Computed values

| Compound | Symmetry | Method | Reflectance (450 nm) [%] | Reflectance (550 nm) [%] | Reflectance (633 nm) [%] | Reflectance (650 nm) [%] |
|---|---|---|---|---|---|---|
| YV2Ru2 | I4/mmm | r²SCAN | 53 | 49 | 49 | 49 |
| ZrCoNiIn | F-43m | r²SCAN | 41 | 43 | 60 | 61 |
| Mn2Ni3Ge | R-3m | r²SCAN | 52 | 57 | 57 | 58 |
| Y2Pd2In | Immm | r²SCAN | 38 | 50 | 58 | 59 |
| NiPtP | P21/m | r²SCAN | 45 | 47 | 54 | 55 |
| Ta3Mo2Fe | P4/mmm | r²SCAN | 53 | 57 | 55 | 55 |
| Hf2CuN | Cmcm | r²SCAN | 49 | 52 | 59 | 58 |
| LiFePt6 | Fm-3m | r²SCAN | 67 | 70 | 70 | 71 |
| BaMg2Zn | R3m | r²SCAN | 58 | 51 | 49 | 51 |
| La3Pd2Zn2Ge4 | Immm | r²SCAN | 50 | 49 | 46 | 45 |
| Y3Cu3Si | C2/m | r²SCAN | 41 | 49 | 55 | 55 |
| La2MgAu4Sn3 | P-4m2 | r²SCAN | 50 | 52 | 51 | 51 |
| HfTiCu4Al2 | P4/mmm | r²SCAN | 39 | 41 | 49 | 51 |
| Sc4CoAu | C2/c | r²SCAN | 43 | 48 | 50 | 50 |
| LaHfCuAs3 | P21/m | r²SCAN | 41 | 39 | 43 | 43 |
| CrPdP | P-62m | r²SCAN | 47 | 48 | 49 | 49 |
| AgCd2GaSe2S2 | Pm | r2SCAN+rVV10 | 24 | 23 | 22 | 22 |
| Y2Ir2Ga | Immm | r²SCAN | 42 | 42 | 48 | 51 |
| NiPd2Se6 | C2/m | r2SCAN+rVV10 | 55 | 54 | 54 | 53 |
| Zr3Ni2RhAl3 | P-62m | r²SCAN | 54 | 58 | 58 | 59 |
| La2Au3Si3 | Pmmn | r²SCAN | 45 | 49 | 49 | 49 |
| Sc2MgGa3 | Fmmm | r²SCAN | 51 | 53 | 53 | 53 |
| W5Mo4 | C2/m | r²SCAN | 54 | 57 | 58 | 57 |
| LiSmSn2 | Cmcm | r²SCAN | 49 | 51 | 54 | 54 |